* HgPb4STe4 (I4mm): optB88-vdW calculated band gap 0.0 eV
* Ag5CoAl4 (P4/mmm), on the lattice of Ir5CoAl4: PBEsol net magnetic moment 0.1 μB/atom
* Ag2SiS3 (P2_1/c): GW (G0W0@r²SCAN) calculated smallest direct gap 2.692 eV
* BiRbCl6 (R-3m): PET-OMat-S (machine-learned potential) volume 36 Å³/atom
* VSc2PO8 (I-4m2), at a pressure of 3 GPa: PBEsol+U mean electron effective mass 1.55 m_e
* C18H8N4O2 (C2/m): r²SCAN+D3(BJ) (remark: doubtful) hole mass (harmonic mean over directions) 1.924 m_e
* Mn2WV2 (R-3m): HSE06 (remark: doubtful: a missing or small moment may come from starting with too little spin, or none) volume 12 Å³/atom
* Ni2MgO4 (I4_1/a), non-spin-polarized: LDA density of states within about 0.4 eV of the Fermi level 0.956 states/eV per atom
* In3Y2LaSe6 (C2/m), C2/m site ordering, fraction of unlike pairs = 56%: r2SCAN volume 30 Å³/atom
* PbY6Ge3Si4 (P1): r2SCAN lattice constant a 5.808 Å, lattice constant b 7.463 Å, lattice constant c 8.263 Å, density 5.730 g/cm³, mean distance to the nearest neighbour 2.654 Å, shortest distance from Si to its first shell of neighbours 2.378 Å
* Nb4GaC2As (P-6m2), at 3 GPa: TM volume 14 Å³/atom
* Cu2Ni7 (P-62m): r2SCAN (remark: doubtful) lowest optical phonon at the zone centre (negative if imaginary) 49.24 cm⁻¹